Formula, Symmetry, System, Functional, Remark, Saddle-point energy relative to the initial state [eV]
Al3Hf, "I4/mmm, tetragonal", "single Al self-diffusion hop by the vacancy mechanism, migration path within the Al 4d sublattice of the D022 lattice, length 2.77 Å, fractional vector [-0.5, -0.5, 0]", RPBE, not checked against measurements, 0.64
Ag, "Fm-3m, cubic", "migration of a substitutional Co impurity atom into a neighboring V_Ag, jump vector (0, 0.5, 0.5) in fractional coordinates, jump length 2.9 Å", GGA-PBEsol, not checked against measurements, 0.77
Au, "Fm-3m, cubic", "migration of a substitutional Ga impurity atom into a neighboring V_Au, jump vector (0, 0.5, 0.5) in fractional coordinates, jump length 2.92 Å", r²SCAN, not checked against measurements, 0.08
CuAl2, "I4/mcm, tetragonal", "single Al self-diffusion hop by the vacancy mechanism, jump vector (-0.32, 0, -0.5) in fractional coordinates, jump length 3.07 Å", GGA-PBEsol, not checked against measurements, 1.10